Calculated properties

C15H15NO4 [P-1] by r²SCAN+rVV10 => occupation n_2p per N atom 3.5, occupied N 2p band center relative to the valence band maximum -4.21 eV
ordered ScIn0.5Ga0.5 [No. 51] by r²SCAN => occupation n_4s per Ga atom 1.3, EF-referenced center of mass of the occupied Ga 4s partial DOS -6.71 eV, occupation n_4p per Ga atom 2.4, EF-referenced center of mass of the occupied Ga 4p partial DOS -2.64 eV